{"formula": "hydroxyl-covered monoclinic HfO2(-111) with OH densities of 2.3 nm⁻² (terminal) and 2.3 nm⁻² (bridging)", "case": "O atom (in CH3O3S; bonded to S) of reacted MeSO3H (split into CH3O3S (on Hf) and H (on O)), coverage 0.76 per nm²", "xc": "PBEsol ΔSCF on r2SCAN+rVV10 geometries", "remark": "its lab check passed, but had no case like this; other products may be lower", "O 1s core-level binding energy (CLBE, from the surface's pre-adsorption vacuum level, aligned to one measured peak) [eV]": 536.84, "O 1s BE shift from the substrate signal [eV]": 1.50}
{"formula": "(101) surface of α-cristobalite SiO2 with a single-silanol density of 4.9 nm⁻²", "case": "surface O atom (bonded to Si, and to Al of the adsorbate; 0.3 Å below the adsorbate-free surface's top heavy atom) beside the adsorbed product of the step O-SiMe3* + Al2Me6 → O-Al2Me5* + SiMe4 (earlier: SiMe3(NMe2) binds at O-H and loses NMe2 as HNMe2), coverage 0.61 per nm²", "xc": "PBEsol ΔSCF on r2SCAN+rVV10 geometries", "remark": "its lab check passed, but had no case like this; the product may have lower forms", "O 1s core-level binding energy (CLBE, from the surface's pre-adsorption vacuum level, aligned to one measured peak) [eV]": 536.66, "O 1s BE shift from the substrate signal [eV]": -1.28}